DFT results

According to DFT-r2SCAN, an In atom (bonded to 6 O; to 5 O without the defect; 2.73 Å from the defect) at interstitial H (charge -1; as a hydroxyl; nearest metals Zn at 2.6 Å, Zn at 2.7 Å, In at 2.7 Å, Ga at 3.1 Å and Ga at 3.3 Å) in amorphous form of InGaZnO4 (remark: not checked against measurements; a learned potential made the glass; metals trap two of the electrons, and in HSE06 such forms are almost never as stable as charge +1; includes a lasting rearrangement of the glass; without the cell's charged background, about 0.2 eV higher per unit of positive charge; with the core hole its sign may differ) has an initial-state In 1s core-level shift (CLS) from the mean In binding energy in the defect-free film of 0.33 eV and a ΔE_B(In 1s, initial state) with respect to the same site in the defect-free cell of 0.05 eV.
According to DFT-r2SCAN, an In atom (with a share of the trapped electrons; neighbours O at 2.09, 2.20 and 2.27 Å; nearest metal In at 3.09 Å; 1.62 Å from the defect) at an O vacancy (charge 0; the missing O was bonded to 4 In; nearest metals In at 1.6 Å, In at 2.1 Å, In at 2.1 Å and In at 2.7 Å) in amorphous form of In2O3 (remark: not checked against measurements; a learned potential made the glass; it may ionize in a larger cell; with the core hole its sign may differ) has an initial-state In 1s core-level shift (CLS) from the mean In binding energy in the defect-free film of 0.46 eV and a ΔE_B(In 1s, initial state) with respect to the same site in the defect-free cell of 0.10 eV.